Computed values

HSE predicts that a zinc-on-gallium substitution next to a zinc-on-gallium substitution in wurtzite GaN (space group P6₃mc) (charge -1, spin 1/2, about Cs symmetry, nucleus: Ga with 4 N at 1.92 to 1.95 Å, 3.7 Å from the atom with the most spin, mean of 2 alike) has a ⁶⁹Ga quadrupole coupling constant of -6.61 MHz, a ηQ of 0.16, a Voronoi spin population of the atom of -0.002 electrons, a site-projected net spin of s character (PAW sphere) of -0.001 electrons, a p-orbital spin population in the atom's PAW sphere of -0.002 electrons and a Nd↑ − Nd↓ in the atom's PAW sphere of 0.001 electrons.
PBEsol on HSE06 geometries predicts that a silver-on-gallium substitution in monoclinic Ga₂O₃ (charge 0, spin 1, on the Ga site with 6 O at a mean 2.00 Å, about Cs symmetry, nucleus: Ga with 6 O at 1.93 to 2.09 Å, 3.13 Å from the atom with the most spin, mean of 2 alike) has a ⁶⁹Ga quadrupole coupling constant of 11.9 MHz and a Voronoi spin population of the atom of -0.002 electrons.